Computed values

DFT (r2SCAN) gives an In atom (with a share of the trapped electrons; neighbours O at 2.23, 2.34, 2.36 and 2.60 Å; nearest metal In at 3.09 Å; 1.5 Å from the defect) at an O vacancy holding one H (charge -1; as H on metal; the missing O was bonded to 3 In; nearest metals In at 1.5 Å, In at 2.2 Å, Ga at 2.5 Å, In at 2.7 Å and In at 3.5 Å) in amorphous phase of In-Ga-Zn-O with 3:1:2 cation stoichiometry (remark: such values missed their lab check, which had only other elements; a learned potential made the glass; it may ionize in a larger cell; metals trap two of the electrons, and in HSE06 such forms are almost never as stable as charge +1; includes a lasting rearrangement of the glass) a quadrupole coupling C_Q of ¹¹⁵In of -292 MHz and a field-gradient asymmetry η of 0.61. HSE06 on r2SCAN geometries gives an In atom (bonded to 5 O; 3.59 Å from the defect) at interstitial H (charge -1; as a hydroxyl; nearest metals Zn at 2.3 Å, Zn at 2.6 Å, In at 2.9 Å, In at 3.0 Å and In at 3.3 Å) in amorphous InGaZnO4 of low density (5.24 g/cm³) (remark: such values missed their lab check, which had only other elements; a learned potential made the glass; metals trap two of the electrons, and in HSE06 such forms are almost never as stable as charge +1) a quadrupole coupling C_Q of ¹¹⁵In of -290 MHz. r2SCAN with semicore states gives an In atom (bonded to 5 O at 2.07 to 2.26 Å) in amorphous phase of In-Ga-Zn-O with 2:1:2 cation stoichiometry (pristine structure from quench run 2) (remark: such values missed their lab check, which had only other elements; a learned potential made the glass) a quadrupole coupling C_Q of ¹¹⁵In of -245 MHz. DFT (r2SCAN) gives an In atom (bonded to 6 O at 2.17 to 2.29 Å) in amorphous phase of In-Ga-Zn-O with 3:2:1 cation stoichiometry (pristine structure from quench run 1) (remark: such values missed their lab check, which had only other elements; a learned potential made the glass; the sign means little, as η is near 1) a quadrupole coupling C_Q of ¹¹⁵In of 80 MHz and a field-gradient asymmetry η of 0.96. HSE06 on r2SCAN geometries predicts that an In atom (bonded to 6 O; 3.61 Å from the defect) at an O vacancy holding one H (charge +1; as H on metal; the missing O was bonded to 2 In, 1 Ga and 1 Zn; nearest metals In at 2.1 Å, Ga at 2.1 Å, In at 2.2 Å, Zn at 2.4 Å and Zn at 3.4 Å) in amorphous In-Ga-Zn oxide (In:Ga:Zn = 4:1:1) (remark: such values missed their lab check, which had only other elements; a learned potential made the glass) has a quadrupole coupling C_Q of ¹¹⁵In of -284 MHz. HSE06 on r2SCAN geometries gives an In atom (bonded to 6 O; to 5 O without the defect; 2.84 Å from the defect) at interstitial H (charge +1; as a hydroxyl; nearest metals In at 2.7 Å, In at 2.8 Å, In at 2.8 Å, Ga at 3.0 Å and In at 3.2 Å) in In-Ga-O in the amorphous phase (In:Ga at. ratio 3:1) (remark: such values missed their lab check, which had only other elements; a learned potential made the glass; includes a lasting rearrangement of the glass) a quadrupole coupling C_Q of ¹¹⁵In of 202 MHz. DFT (r2SCAN) gives an In atom (bonded to 6 O; 3.57 Å from the defect) at interstitial H (charge -1; as H on metal; nearest metals Zn at 1.7 Å, Zn at 1.7 Å, In at 2.5 Å, Ga at 3.0 Å and Zn at 3.2 Å) in amorphous phase of In-Ga-Zn-O with 2:1:1 cation stoichiometry (remark: such values missed their lab check, which had only other elements; a learned potential made the glass; usually not the lowest form at this charge) a quadrupole coupling C_Q of ¹¹⁵In of 128 MHz and a field-gradient asymmetry η of 0.89. LAK on r2SCAN geometries gives an In atom (bonded to 5 O; 2.24 Å from the defect) at an O vacancy (charge +2; the missing O was bonded to 2 In and 2 Zn; nearest metals In at 2.2 Å, In at 2.3 Å, Zn at 2.4 Å, Zn at 2.8 Å and Zn at 3.0 Å) in amorphous phase of In-Ga-Zn-O with 3:1:1 cation stoichiometry (remark: such values missed their lab check, which had only other elements; a learned potential made the glass; the sign means little, as η is near 1) a quadrupole coupling C_Q of ¹¹⁵In of -383 MHz. HSE06 on r2SCAN geometries gives an In atom (with a share of the trapped electrons; neighbours O at 2.11, 2.21, 2.31 and 2.52 Å; nearest metal Ga at 2.56 Å; 3.98 Å from the defect) at interstitial H (charge -1; as a hydroxyl; nearest metals Ga at 2.5 Å, In at 2.7 Å, Ga at 2.8 Å, In at 3.0 Å and Zn at 3.1 Å) in amorphous phase of In-Ga-Zn-O with 1:1:2 cation stoichiometry (remark: such values missed their lab check, which had only other elements; a learned potential made the glass; the structure isn't a minimum in HSE06; metals trap two of the electrons, and in HSE06 such forms are almost never as stable as charge +1; includes a lasting rearrangement of the glass) a quadrupole coupling C_Q of ¹¹⁵In of -398 MHz and a field-gradient asymmetry η of 0.14. LAK on r2SCAN geometries gives an In atom (bonded to 5 O and 1 H; to 5 O without the defect; 2.04 Å from the defect) at interstitial H (charge -1; as H on metal; nearest metals Zn at 1.7 Å, In at 2.0 Å, Zn at 2.4 Å, Zn at 3.1 Å and Ga at 3.3 Å) in amorphous phase of In-Ga-Zn-O with 1:1:4 cation stoichiometry (remark: such values missed their lab check, which had only other elements; a learned potential made the glass; usually not the lowest form at this charge; the sign means little, as η is near 1) a quadrupole coupling C_Q of ¹¹⁵In of 128 MHz. DFT (r2SCAN) predicts that an In atom (bonded to 6 O; 2.62 Å from the defect) at interstitial H (charge -1; as a hydroxyl; nearest metals Zn at 2.4 Å, Zn at 2.5 Å, In at 2.6 Å, In at 2.6 Å and In at 2.7 Å) in amorphous phase of In-Ga-Zn-O with 2:1:3 cation stoichiometry (remark: such values missed their lab check, which had only other elements; a learned potential made the glass; metals trap two of the electrons, and in HSE06 such forms are almost never as stable as charge +1; includes a lasting rearrangement of the glass) has a quadrupole coupling C_Q of ¹¹⁵In of 118 MHz and a field-gradient asymmetry η of 0.78. LAK on r2SCAN geometries gives an In atom (bonded to 6 O; to 5 O without the defect; 2.04 Å from the defect) at an O vacancy holding one H (charge +1; as H on metal; the missing O was bonded to 3 In and 1 Zn; nearest metals In at 2.0 Å, In at 2.3 Å, In at 2.5 Å, Zn at 2.6 Å and Zn at 2.6 Å) in amorphous In-Zn oxide (In:Zn = 1:1) (remark: such values missed their lab check, which had only other elements; a learned potential made the glass) a quadrupole coupling C_Q of ¹¹⁵In of -153 MHz. LAK on r2SCAN geometries predicts that an In atom (bonded to 6 O; 3.49 Å from the defect) at an O vacancy (charge +2; the missing O was bonded to 1 Ga and 3 Zn; nearest metals Zn at 2.2 Å, Zn at 2.4 Å, Ga at 2.7 Å, Zn at 2.9 Å and In at 3.5 Å) in amorphous phase of In-Ga-Zn-O with 1:2:1 cation stoichiometry (remark: such values missed their lab check, which had only other elements; a learned potential made the glass) has a quadrupole coupling C_Q of ¹¹⁵In of -96 MHz. HSE06 on r2SCAN geometries predicts that an In atom (bonded to 6 O; 3.23 Å from the defect) at interstitial H (charge -1; as H on metal; nearest metals In at 1.8 Å, In at 2.1 Å, Zn at 2.3 Å, In at 3.2 Å and In at 3.3 Å) in amorphous In-Ga-Zn oxide (In:Ga:Zn = 5:1:3) (remark: such values missed their lab check, which had only other elements; a learned potential made the glass; usually not the lowest form at this charge; includes a lasting rearrangement of the glass) has a quadrupole coupling C_Q of ¹¹⁵In of 113 MHz. LAK on r2SCAN geometries predicts that an In atom (bonded to 5 O; 3.84 Å from the defect) at an O vacancy (charge +2; the missing O was bonded to 3 Ga; nearest metals Ga at 1.7 Å, Ga at 1.9 Å, Zn at 3.1 Å, Zn at 3.3 Å and Ga at 3.4 Å) in amorphous phase of In-Ga-Zn-O with 1:3:2 cation stoichiometry (remark: such values missed their lab check, which had only other elements; a learned potential made the glass; includes a lasting rearrangement of the glass) has a quadrupole coupling C_Q of ¹¹⁵In of -241 MHz. LAK on r2SCAN geometries predicts that an In atom (bonded to 5 O at 2.05 to 2.20 Å) in In-Zn-O in the amorphous phase (In:Zn at. ratio 2:1) (pristine structure from quench run 1) (remark: such values missed their lab check, which had only other elements; a learned potential made the glass) has a quadrupole coupling C_Q of ¹¹⁵In of -211 MHz. DFT (r2SCAN) gives an In atom (neighbours O at 2.13, 2.22, 2.25, 2.26 and 2.31 Å; H at 1.89 Å; nearest metal Zn at 3.15 Å; 1.89 Å from the defect) at interstitial H (charge -1; as H on metal; nearest metals In at 1.9 Å, In at 2.0 Å, In at 2.2 Å, Zn at 2.9 Å and In at 3.5 Å) in amorphous phase of In-Ga-Zn-O with 5:1:6 cation stoichiometry (remark: such values missed their lab check, which had only other elements; a learned potential made the glass; usually not the lowest form at this charge; includes a lasting rearrangement of the glass) a quadrupole coupling C_Q of ¹¹⁵In of -173 MHz and a field-gradient asymmetry η of 0.11. DFT (r2SCAN) predicts that an In atom (bonded to 6 O at 2.09 to 2.35 Å) (the lower in coupling of 2 such) in amorphous In2O3 (a-In2O3) (pristine structure from quench run 1) (remark: such values missed their lab check, which had only other elements; a learned potential made the glass) has a quadrupole coupling C_Q of ¹¹⁵In of -164 MHz and a field-gradient asymmetry η of 0.23. DFT (r2SCAN) gives an In atom (bonded to 5 O at 2.09 to 2.25 Å) in amorphous phase of In-Ga-Zn-O with 4:2:3 cation stoichiometry (pristine structure from quench run 6) (remark: such values missed their lab check, which had only other elements; a learned potential made the glass) a quadrupole coupling C_Q of ¹¹⁵In of -170 MHz and a field-gradient asymmetry η of 0.62. HSE06 on r2SCAN geometries gives an In atom (bonded to 5 O and 1 H; to 6 O without the defect; 2.01 Å from the defect) at an O vacancy holding one H (charge +1; as H on metal; the missing O was bonded to 1 In and 2 Ga; nearest metals Ga at 1.7 Å, In at 2.2 Å, Ga at 2.8 Å, In at 3.4 Å and Ga at 3.6 Å) in In-Ga-O in the amorphous phase (In:Ga at. ratio 1:1) (remark: such values missed their lab check, which had only other elements; a learned potential made the glass; includes a lasting rearrangement of the glass) a quadrupole coupling C_Q of ¹¹⁵In of -209 MHz. LAK on r2SCAN geometries gives an In atom (bonded to 5 O; to 6 O without the defect; 2.93 Å from the defect) at interstitial H (charge -1; as H on metal; nearest metals Ga at 1.5 Å, Ga at 2.1 Å, In at 2.8 Å, Ga at 2.8 Å and In at 2.9 Å) in In-Ga-O in the amorphous phase (In:Ga at. ratio 1:2) (remark: such values missed their lab check, which had only other elements; a learned potential made the glass; usually not the lowest form at this charge; the sign means little, as η is near 1) a quadrupole coupling C_Q of ¹¹⁵In of -234 MHz. DFT (r2SCAN) predicts that an In atom (bonded to 6 O at 2.14 to 2.43 Å) in In-Zn-O in the amorphous phase (In:Zn at. ratio 5:1) (pristine structure from quench run 1) (remark: such values missed their lab check, which had only other elements; a learned potential made the glass) has a quadrupole coupling C_Q of ¹¹⁵In of -194 MHz and a field-gradient asymmetry η of 0.48. HSE06 on r2SCAN geometries predicts that an In atom (bonded to 5 O; to 6 O without the defect; 2.39 Å from the defect) at an O vacancy (charge +2; the missing O was bonded to 4 In; nearest metals In at 2.1 Å, In at 2.2 Å, In at 2.4 Å, In at 2.8 Å and Zn at 3.0 Å) in In-Zn-O in the amorphous phase (In:Zn at. ratio 1:2) (remark: such values missed their lab check, which had only other elements; a learned potential made the glass; includes a lasting rearrangement of the glass) has a quadrupole coupling C_Q of ¹¹⁵In of -296 MHz. HSE06 on r2SCAN geometries predicts that an In atom (bonded to 5 O and 1 H; to 6 O without the defect; 1.87 Å from the defect) at an O vacancy holding one H (charge +1; as H on metal; the missing O was bonded to 3 In and 1 Zn; nearest metals Zn at 2.0 Å, In at 2.1 Å, In at 2.2 Å, In at 2.7 Å and Zn at 2.8 Å) in In-Zn-O in the amorphous phase (In:Zn at. ratio 1:3) (remark: such values missed their lab check, which had only other elements; a learned potential made the glass) has a quadrupole coupling C_Q of ¹¹⁵In of -223 MHz.